{"formula": "LaPr2N3", "sg": "Immm, No. 71", "xc": "r2SCAN", "distance to the next valence band [eV]": 0.00}
{"formula": "V3PtN", "sg": "Pmmm, No. 47", "xc": "r2SCAN", "resistivity times mean free path along worst axis [×10⁻¹⁶ Ω m²]": 24.3}
{"formula": "Sr2YNbO6", "sg": "C2/m, No. 12", "xc": "r2SCAN", "electron density of states mass [m_e]": 1.8, "effective density of conduction states at 300 K [per cm³]": 5.9e+19, "distance to the next conduction band [eV]": 0.15, "hole mass [m_e]": 3.2, "hole density of states mass [m_e]": 8.9, "effective density of valence states at 300 K [per cm³]": 6.6e+20}
{"formula": "GaGeS", "sg": "R-3m, No. 166", "xc": "r2SCAN+rVV10", "field gradient Vzz (Ga) [×10²¹ V/m²]": -7.01, "field gradient's asymmetry (Ga)": 0.00, "quadrupole coupling size (Ga) [MHz]": 29.0, "highest NQR line (Ga) [MHz]": 14.5, "field gradient Vzz (Ge) [×10²¹ V/m²]": 1.66, "field gradient's asymmetry (Ge)": 0.00}